First-principles data

Calculations on an ordered monolayer of the sulfonic acid C12H26O3S (R-SO3H → RSO3* + ½ H2, R = dodecyl) on bare Ag(111) (3.97 molecules per nm², 2 per cell) with r²SCAN+rVV10 on rev-vdW-DF2 geometries (remark: not checked against measurements) yield an energy of reaction per attached molecule starting from the unfunctionalised substrate and the gas (negative if downhill) of -2.03 eV and a bare-substrate work function of 4.55 eV.